Computed values

Crystal	Space group	Case	Method	Result
rhombohedral MgTi2B2O2	R-3m	-	r2SCAN+rVV10, for the best-conducting or the mean polarisation	energy of the lowest-lying plasmon mode for the most conducting or the mean polarization 10.86 eV
rhombohedral CuInHfO4	R3m	-	r²SCAN	theoretical energy gap 0.05 eV
hexagonal Ca2PtAuAs2	P-6m2	-	r2SCAN+rVV10	cell volume per atom 21.7 Å^3/atom
rhombohedral GaGeTe	R-3m	temperature: 600, doping: 20	r²SCAN	two-signed S(600 K) 192 μV/K
orthorhombic ZnBeTe2	Pmc21	-	r2SCAN+rVV10	magnetization M 0.00 μB/atom
orthorhombic LiCaSb	Pnma	-	r2SCAN+rVV10	ΔE_f -1.11 eV/atom
monoclinic AlTaO4	C2/m	-	r2SCAN+rVV10	ΔE_f -3.24 eV/atom
orthorhombic TiMo2NiB3	Cmcm	-	r2SCAN+rVV10	magnetization M 0.00 μB/atom